We ran ωB97M-V/SMD//B3LYP-D4 on the aqueous cleavage of the Si-H bond of Si(SiH3)2(OH)-H (a cluster model of silicon) by OH⁻ (3 further explicit waters, etchant at 1 mol/L, associative path) (remark: this method missed its lab check) and found that its E_elec(RC) rel. to isolated reactants is -76.5 kJ mol⁻¹, its relative electronic energy of TS1 (Si–O bond forming, separated reactants = 0) is -38.3 kJ mol⁻¹, its electronic energy of the adduct intermediate relative to the separated reactants is -62.5 kJ mol⁻¹, its electronic energy of the second transition state relative to the separated reactants (Si-H breaks and 2 H transfers) is -20.6 kJ/mol and its ΔE_elec of the product complex vs. separated reactants is -125.0 kJ mol⁻¹.

When the reaction Hf(NMe2)* + F* + HNMe2(g) → Hf(NMe2)2* + HF(g) at a top Hf atom (originally bonded to already come out onto the surface, 6.3 Å from its site, and has 6 F) on fluorinated (-111) facet of m-HfO2 carrying 18.3 F per square nanometre (in a rebuilt form of the surface, 1.31 nm² cell) is calculated with HSE06-D3(BJ)//r2SCAN+rVV10 (remark: not checked against measurements; the surface has many rebuilt forms, and lower ones may exist; the surface is metastable, as it has a lower form), the reaction energy of ligand uptake is 1.09 eV.

We ran r2SCAN meta-GGA on the (10-13) twin boundary in WC-type WC and found that its nearest-neighbour C–C spacing (minimum) is 1.52 Å, its minimum C-W distance is 2.08 Å and its nearest-neighbour W–W spacing (minimum) is 2.69 Å.

We ran r2SCAN-D4//ωB97X-D3(BJ) on the insertion MoO2F2(g) + SiCl2(g) → MoO2(SiCl2F)F(g) (remark: the same calculation in ωB97M-V missed its lab check on transition metals' reaction enthalpies; a species has a lower, rearranged form) and found that its reaction enthalpy ΔHr (298 K) is -161.1 kJ mol⁻¹.

We ran harmonic transition-state theory on rev-vdW-DF2 on the CCHCH2CHC* + O* → CCHCHCHC* + OH* step on the (111) surface of Ir (remark: this method missed its lab check on barriers; a much lower path may exist) and found that its log10 of the forward rate constant in s⁻¹ at 200 °C, per site at unit coverages is 0.9, its log10 of the forward rate constant in s⁻¹ at 300 °C, per site at unit coverages is 3.1, its log10 of the forward rate constant in s⁻¹ at 400 °C, per site at unit coverages is 4.6 and its log10 of the backward rate constant in site⁻¹ s⁻¹ at 300 °C and unit coverages is 4.9.

We ran r2SCAN with semicore states on an O atom (bonded to 1 In and 3 Zn at 1.98 to 2.22 Å) in amorphous indium-zinc oxide (5:1 In:Zn) (defect-free, quenched sample 2) (remark: such values missed their lab check; a learned potential made the glass) and found that its C_Q(¹⁷O) is -3.03 MHz.

When Si-N cleavage by F⁻(aq) + NH4⁺(aq) in Si(NHSiH3)2F-NHSiH3 (SiN cluster model) (3 further explicit waters, etchant at 1 mol/L, its parts already together, associative path) is calculated with ωB97M-V/C-PCM//B3LYP-D4 (remark: this method missed its lab check; the change with temperature is unreliable; ωB97M-V's Si-N barriers are far below those from measured etch rates), the decadic logarithm of the Eyring–Polanyi rate per bond in s⁻¹ at 80 °C with the pre-formed etchant complex at 1 mol dm⁻³ is 4.0.

We ran r2SCAN meta-GGA on an O atom (bonded to 1 In and 3 Zn; 2.90 Å from the defect) at interstitial H (charge -1; as H on metal; nearest metals In at 2.0 Å, In at 2.0 Å, Zn at 2.4 Å, Zn at 2.9 Å and In at 3.1 Å) in amorphous InGaZnO4 with a low mass density of 5.53 g cm⁻³ (remark: not checked against measurements; a learned potential made the glass; usually not the lowest form at this charge; without the cell's charged background, about 0.2 eV higher per unit of positive charge; with the core hole its sign may differ) and found that its O 1s XPS binding energy shift (initial-state approximation) referenced to the mean of all O sites in the defect-free film is 0.10 eV and its initial-state O 1s core-level binding energy shift relative to the same atom in the defect-free structure is -0.02 eV.

When gas-phase fragmentation of the BCl2(NH2)⁻ anion to BCl2⁻ and neutral NH2 is calculated with ωB97M-V//ωB97X-D3(BJ) (remark: not checked against measurements; the ion is at best metastable; a dipole-bound anion wouldn't show in this basis), the dissociation energy at 0 K is 3.71 eV.

We ran r2SCAN+rVV10 on Au2 cluster on Mo(110) (lowest form found, unreacted with the surface) (remark: this method missed its lab check) and found that its energy gain per atom on clustering of isolated adatoms (positive if clustering is favourable) is 0.03 eV, its detachment energy of one atom to an isolated adatom is 0.07 eV, its formation energy per metal atom (reference: bulk metal) is -0.36 eV and its mean adsorption energy per atom relative to free atoms (positive = exothermic) is 4.17 eV.

We ran r2SCAN meta-GGA on the (110) surface of Si (Fd-3m) (19.2 Å slab, with a stepped cut in a cell of 7.69 × 10.88 Å) (remark: on a k-mesh that may miss the band edges) and found that its calculated slab Eg (incl. surface states) is 0.44 eV.

When oxygen atoms inserted at random interstitial positions in tetragonal Al2Cu (I4/mcm) (11.9 per 100 lattice sites) is calculated with DFT (PBEsol) (remark: a cell changed shape, which a film might not allow), the minimum interatomic distance r_min for O-O pairs is 4.38 Å, the minimum O–Cu nearest-neighbor distance is 3.07 Å, the minimum O–Al nearest-neighbor distance is 1.87 Å, the minimum interatomic distance r_min for Cu-Cu pairs is 2.34 Å, the minimum Cu–Al nearest-neighbor distance is 2.47 Å and the minimum interatomic distance r_min for Al-Al pairs is 2.61 Å.

We ran r2SCAN+rVV10 on Cr(CO)6 adsorbed on the fluorinated α-Al2O3(0001) surface with a bridging F density of 15.3 nm⁻² (coverage 0.73 per nm², intact) (remark: not checked against measurements) and found that its energy of adsorption, negative when adsorption is favorable is -0.38 eV.

When the transfer of one oxygen atom from adsorbed MoO2 to the Mo/N-terminated β-Mo2N(001) surface to leave adsorbed MoO is calculated with r2SCAN+rVV10//rev-vdW-DF2 (remark: this method puts whole depositions too far uphill), the surface reaction energy ΔE, each adsorbate in its own cell is 1.67 eV.

When the gas-phase dissociative electron attachment e⁻ + AlMe(SiMe3) → Al(SiMe3) + CH3⁻ is calculated with CCSD(T)//ωB97X-D3(BJ) (remark: not checked against measurements), the thermodynamic threshold energy at 0 K is 2.10 eV.

We ran r2SCAN+rVV10 on the reaction O-AlMeCl* + H2O + H2O → O-AlCl(OH)* + CH4 + H2O (co-reactant's ligand exchange; following O-H* + AlMe2Cl → O-AlMeCl* + CH4; the grafted Al is bonded to one O and one OH of the surface) on α-cristobalite SiO2(101) surface with a single-silanol density of 4.9 nm⁻² (1.63 nm² cell) (remark: this method missed its lab check on barriers) and found that its forward reaction barrier from the adsorbed state is 0.99 eV, its transition-state energy relative to the separated reactants is -0.77 eV, its reverse barrier from the adsorbed products is 1.74 eV and its effective energy barrier including the desorption step (largest climb from any state to any later state) is 1.75 eV.